DFT results

Crystal	Symmetry	Functional	Result
CuO₃Os	R-3c	SevenNet-0 (machine-learned potential)	elastic tensor component C44 44.12 GPa
CdMg₅Se₆	P3m1	DFT-LDA	elastic tensor component C44 13.87 GPa
Ge₂SiSn₃	P3m1	SevenNet-l3i5 (machine-learned potential)	elastic tensor component C44 14.82 GPa; ν (Hill average) 0.364; empirical-model Hv 2.486 GPa; longitudinal wave speed c_L in a polycrystal 3.890 km s⁻¹; transverse acoustic velocity v_T in polycrystalline form 1.798 km s⁻¹; θ_D^el 196.8 K
CIn₂Te	R3m	PET-MAD-S 1.6 (machine-learned potential)	elastic tensor component C44 15.57 GPa
CdHgS₃Zn	P3m1	PET-OMat-S (machine-learned potential)	elastic tensor component C44 18.52 GPa; ν (Hill average) 0.333
Ru₂Ti	I4₁/amd	PET-MAD-S 1.6 (machine-learned potential)	elastic tensor component C44 84.30 GPa
N₄ScTi₃	R-3m	PET-OMat-S (machine-learned potential)	elastic tensor component C44 173.9 GPa
Cd2STe	P3m1	Stillinger-Weber (force field)	elastic tensor component C44 25.60 GPa; ν (Hill average) 0.272; longitudinal wave speed c_L in a polycrystal 3.906 km s⁻¹; transverse acoustic velocity v_T in polycrystalline form 2.186 km s⁻¹; θ_D^el 235.4 K
GeS₄Sn	I-4	PET-OMat-S (machine-learned potential)	elastic tensor component C44 14.74 GPa
CuGa₂N₄Si	P-6m2	PET-OMAD-S (machine-learned potential)	elastic tensor component C44 62.92 GPa
Y3AlIn2N6	P3m1	SevenNet-0 (machine-learned potential)	elastic tensor component C44 34.80 GPa; highest zone-center phonon frequency of the computed cell 681.1 cm^-1; E_mix (ref. YAlN₂ and YInN₂, both P3m1) 10.81 meV per atom
GaInS₂	R3m	PET-OMAD-S+D3(BJ) (machine-learned potential)	elastic tensor component C44 11.48 GPa; ν (Hill average) 0.295